We ran r2SCAN meta-GGA on Hf substituting for Mo (site 1 of 2) in MoN (space group P63/mmc) (1 in 36) (remark: doubtful) and found that its substitution energy is -2.3 eV.

We ran PET-OMAD-S+D3(BJ) (machine-learned potential) on a phosphorus atom occupying a tellurium lattice site (P<sub>Te</sub>) (site 1 of 2) in rhombohedral Y<sub>8</sub>CuAs<sub>3</sub>Te<sub>4</sub> (space group R-3m) (1 in every 8 substituted) and found that its substitution energy is -0.2 eV.